Simulation summary

Within DFT-LDA, Ca2Ta2O7 (#12) (remark: doubtful: it includes the strain energy of another functional's geometry) is found to have a heat of formation of -3.4 eV per atom. In4SSeTe4 (#6) was studied in r²SCAN+D3(BJ) (remark: doubtful: the gap is so narrow that the bands may be crossed or inverted), where its calculated smallest direct gap equals 0.168 eV. Within DFT (PBEsol), zincite (ZnO) is found to have a calculated band-gap energy of 0.7 eV. Experimentally, it has a band gap of 3.4 eV (wurtzite, 300 K). Within hybrid DFT (HSE06), KCu3O2 (#164) is found to have a crystallographic density D_x of 3.639 g/cm^3, an average nearest-neighbor distance of 2.090 Å and a cell parameter a of 5.217 Å. Within DFT (r2SCAN), Zr3Ru (#71) is found to have a lowest Γ-point phonon frequency excluding acoustic modes (imaginary reported as negative) of 107.9 cm-1. MoAs2 (#12) (shear strain of +4.5% between the [001] and [010] directions) was studied in PET-MAD-S 1.6 (machine-learned potential), where its E(ε) − E(0) equals 8.984 meV atom⁻¹ and its shear stress component equals 3.688 GPa. Within DFT (r2SCAN), AlB2-type ErSi2 (remark: not the ground state) is found to have a N(E) within ~0.2 eV of E_F of 1.593 states/eV per atom, an average Fermi velocity of 2.615 10⁵ m/s, a spin polarisation of the electronic states near the Fermi level of -66.21 % and a largest atomic spin magnetic moment of 2.713 μB. Within DFT-LDA, VRuCuAu (#47) is found to have a N(E) within ~0.2 eV of E_F of 0.783 states/eV per atom, a spin polarisation of the electronic states near the Fermi level of 26.08 % and a largest atomic spin magnetic moment of 0.863 μB. Within BEEF-vdW, In2GaAlSb4 (#115) is found to have a heat of formation of -0.1 eV per atom. PdCu2 (#12) (+2.4% strain along the [100] axis, no transverse cell relaxation) was studied in DFT (r2SCAN), where its lowest Γ-point phonon frequency excluding acoustic modes (imaginary reported as negative) equals 98.46 cm-1. MgGa2SeSTe2 (#1) was studied in DFT (PBEsol), where its polycrystalline transverse sound velocity equals 1.965 km/s and its Debye temperature from elastic constants equals 216.3 K. Within DFT (PBEsol), EuAgSF (#129) is found to have a crystallographic density D_x of 7.375 g/cm^3, an average nearest-neighbor distance of 2.573 Å, a cell parameter a of 3.963 Å, a c-axis lattice parameter of 8.914 Å and an average distance from the S site to its 4 nearest neighbors of 2.681 Å.